## tetragonal strontium carbide (space group I4/mmm), (110)-oriented surface, 5.8 Å film
DFT (PBEsol) results
E_vac − E_VBM: 4.64 eV

## Rb2SiBrI5 (space group I4mm), (100)-oriented surface, 7.9 Å film
DFT (PBEsol) results
E_vac − E_VBM: 5.69 eV

## anti-Ruddlesden–Popper Ca4As2O (space group I4/mmm), (100)-oriented surface, 4.5 Å film
hybrid DFT (HSE06) results
E_vac − E_VBM: 3.41 eV

## sodium niobate (space group R3c), (11-20)-oriented surface, 8.2 Å film
DFT (PBEsol) results
E_vac − E_VBM: 6.86 eV

## α-cristobalite-like carbon dioxide, (100)-oriented surface, 6.0 Å film
DFT (LDA) results
E_vac − E_VBM: 8.60 eV

## Al2NP (space group R3m), (11-20)-oriented surface, 8.6 Å film
hybrid DFT (HSE06) results
E_vac − E_VBM: 5.44 eV

## InAlSbBi (space group R3m), (11-20)-oriented surface, 9.2 Å film
WC results
E_vac − E_VBM: 4.55 eV

## AgCuI2 (space group P3m1), (11-20) surface, 10.8 Å film
DFT (PBE) results
E_vac − E_VBM: 5.02 eV